Calculated properties

LDA run on Ti₅C₄ (I4/m) (remark: doubtful: it includes the strain energy of another functional's geometry) finished: ΔEf = -0.89 eV atom⁻¹